Calculated properties

crystal  symmetry  theory  n<sub>o</sub>(589 nm)  index of refraction along c at a wavelength of 589 nm
ZnRaPH  P3m1  r²SCAN shifted to the HSE06 gap  3.50  2.96